amorphous InGaZnO4 (cooled at 270 K/ps), Zn atom (bonded to 5 O at 1.95 to 2.31 Å), defect-free, quenched sample 7; HSE06 on r2SCAN geometries (remark: such values missed their lab check; a learned potential made the glass); quadrupole coupling C_Q of ⁶⁷Zn: -13.9 MHz